Calculated properties

rev-vdW-DF2 predicts that the reaction TiCpCl3* → Ti(cyclo[CCHCHCHCH])Cl3* + H* on Al-terminated γ-TiAl(110) precovered with 7.3 CH3 per nm² (1.37 nm² cell) (remark: the barrier may be too high, as the path starts above the reactants' lowest state; the surface itself rearranges; counts from the reactant's rearranged layer; the top may be too high, as its layer is in a higher form than the reactant's; a lower path, on which other bonds change too, may exist) has a C-H bond length in the transition state (breaking bond) of 1.41 Å, an abs(ν$_{imag}$) at the TS, rigid slab of 1102 cm^-1, a Bader charge on the adsorbate in the transition state (net) of -1.29 e and a ΔZPE‡ (forward) of -0.18 eV.

rev-vdW-DF2 predicts that the reaction CH2CCH* → CHCCH* + H* on Hf/N-terminated HfN(100) has a C-H bond length in the transition state (breaking bond) of 1.65 Å, an abs(ν$_{imag}$) at the TS, rigid slab of 964 cm^-1, a Bader charge on the adsorbate in the transition state (net) of -1.31 e and a ΔZPE‡ (forward) of -0.18 eV.

rev-vdW-DF2 predicts that the elementary step *CH$_{2}$OH → *CHOH + *H on the Si/Ti-terminated (131) facet of TiSi$_{2}$ (C54 structure, a < b < c) has a C-H bond length in the transition state (breaking bond) of 1.68 Å, an abs(ν$_{imag}$) at the TS, rigid slab of 1037 cm^-1, a Bader charge on the adsorbate in the transition state (net) of -1.19 e and a ΔZPE‡ (forward) of -0.18 eV.

rev-vdW-DF2 predicts that the reaction (MeCp)* → cyclo[C(CH2)CHCHCHCH]* + H* on Rh(100) has a C-H bond length in the transition state (breaking bond) of 1.42 Å, an abs(ν$_{imag}$) at the TS, rigid slab of 675 cm^-1, a Bader charge on the adsorbate in the transition state (net) of -0.14 e and a ΔZPE‡ (forward) of -0.13 eV.

rev-vdW-DF2 gives the step CH$_{4}$* → CH$_{3}$* + H* on CH$_{3}$-precovered Al$_{3}$Sc(111) (Al/Sc termination, 8.6 CH$_{3}$ nm⁻²) (slab cell with a surface area of 1.16 nm²) a C-H bond length in the transition state (breaking bond) of 1.75 Å, an abs(ν$_{imag}$) at the TS, rigid slab of 625 cm^-1, a Bader charge on the adsorbate in the transition state (net) of -0.97 e and a ΔZPE‡ (forward) of -0.15 eV.

rev-vdW-DF2 gives (CH3)2NNH2(ads) → CH3N(CH2)NH2(ads) + H(ads) on Mo(110) at a CO precoverage of 10.7 nm⁻² (1.12 nm² of surface per periodic cell) (remark: the barrier may be too high, as the path starts above the reactants' lowest state; further bonds break past the saddle) a C-H bond length in the transition state (breaking bond) of 1.60 Å, an abs(ν$_{imag}$) at the TS, rigid slab of 685 cm^-1, a Bader charge on the adsorbate in the transition state (net) of 0.19 e and a ΔZPE‡ (forward) of -0.23 eV.

rev-vdW-DF2 predicts that the reaction Ru(chd)(CO)3* → Ru(cyclo[CH2CHCHCHCHCH])(CO)3* + H* on Ru(10-15) precovered with 5.9 O per nm² (1.69 nm² cell, chd: 1,3-cyclohexadiene) (remark: the layer rearranges into a higher form than its reference, and a lower one may exist; the search may have missed a lower arrangement of the layer) has a C-H bond length in the transition state (breaking bond) of 1.57 Å, an abs(ν$_{imag}$) at the TS, rigid slab of 1077 cm^-1, a Bader charge on the adsorbate in the transition state (net) of -1.07 e and a ΔZPE‡ (forward) of -0.25 eV.

rev-vdW-DF2 gives the reaction Co(acac)3* → Co(CH3C(O)CHC(CH2)O)(acac)2* + H* on Si-terminated CoSi2(111) precovered with 4.0 CH3 per nm² (1.49 nm² cell, acac: acetylacetonate) a C-H bond length in the transition state (breaking bond) of 1.49 Å, an abs(ν$_{imag}$) at the TS, rigid slab of 1238 cm^-1, a Bader charge on the adsorbate in the transition state (net) of -0.37 e and a ΔZPE‡ (forward) of -0.18 eV.